formula & case & theory & remark & result \\
\hline
non-crystalline ZnSnO$_{3}$ & reaction Sn-O + H2O → Sn-OH + H-O of one molecule with one Sn-O bond, at one 2.13 Å bond picked as typical, with the attacked Sn bonded to 6 O, and the leaving O to 1 Zn and 2 Sn at angles of 102° and 134° to the bond & PBE0-D3(BJ) on r2SCAN+rVV10 geometries & the same calculation in r2SCAN+rVV10 missed its lab check on reaction energies; a learned potential made the glass; other bonds change too; the search is unsure in glasses with a metal; the molecule falls apart with no barrier; the attacked bond doesn't fully break & reaction energy relative to the gas-phase molecule and the pristine glass (negative = exothermic) 1.25 eV \\
non-crystalline In-Ga oxide of metal composition In:Ga = 3:1 & O atom (bonded to 3 In at 2.04 to 2.09 Å), defect-free, quenched sample 8 & HSE06 on r2SCAN geometries & such values missed their lab check; a learned potential made the glass & NQCC C_Q for ¹⁷O 5.45 MHz \\